First-principles data

VZrTiN3 (I4mm) / SevenNet-0 (machine-learned potential) (remark: without LO-TO splitting) / highest-frequency Γ mode without LO–TO splitting 481 1/cm
Ti3CdC (Pm-3m) / GGA-PBEsol / lowest zone-centre optic mode frequency (negative when imaginary) 161.2 1/cm / total EPC strength λ 0.281 / electron mean free path at 300 K 4.465 nm
CaGeN2 (R-3m) / GGA-PBEsol / electron band mass 0.29 m_0
NbVB (P3m1), lattice parameters set to NbVC values / r²SCAN / ⟨dNN⟩ 2.134 angstrom / avg. NN distance at the B site (6 neighbors) 2.160 angstrom